First-principles data

Crystal  Space group  Theory  Result
CaCd7Te16  R-3  r²SCAN+rVV10  crystallographic density D_x 6.33 g/cc; energy relative to competing phases 50 meV per atom; cohesive energy 2.54 eV/atom
Cs3SrBiZrTe3  P-1, #2  DFT (r2SCAN)  crystallographic density D_x 4.45 g/cc; energy relative to competing phases 102 meV per atom; cohesive energy 3.24 eV/atom
Sn5SiO3  P21, #4  DFT-PBEsol  crystallographic density D_x 4.99 g/cc; energy relative to competing phases 104 meV per atom; D(E_F) 0.01 per eV per atom
WRe2N  P-3m1, #164  DFT (r2SCAN)  crystallographic density D_x 18.91 g/cc; cohesive energy 7.09 eV/atom; D(E_F) 0.464 per eV per atom
Li2Zr7S9  P3m1, #156  DFT-PBEsol  crystallographic density D_x 5.08 g/cc; D(E_F) 0.33 per eV per atom
La4YbSi3O13  P63  DFT (r2SCAN)  crystallographic density D_x 5.86 g/cc; energy relative to competing phases -29 meV per atom; cohesive energy 6.82 eV/atom
CsTa3Te3  P63/m, #176  DFT (r2SCAN)  crystallographic density D_x 7.80 g/cc; energy relative to competing phases 86 meV per atom; cohesive energy 4.99 eV/atom; D(E_F) 0.13 per eV per atom
SrAg2SiSe4  I-42m, #121  DFT (r2SCAN)  crystallographic density D_x 5.35 g/cc; energy relative to competing phases 6 meV per atom; cohesive energy 3.66 eV/atom